At the DD-RSH-CAM level, F in an interstitial position ($\mathrm{F_{i}}$) in 2H-molybdenum diselenide (remark: a lower state may be missing; a charge may not be stable; a further charge may be stable; this method missed its lab check) shows a max. stable charge state q of 1 e and a lowest stable charge state q of -1 e.